DFT results

Formula, Space group, Case, Theory, Change in net spin moment caused by a single vacancy [μB]
Hf6In2N, Fm-3m, neutral N vacancy defect (Vac(N)), r2SCAN meta-GGA, 0.00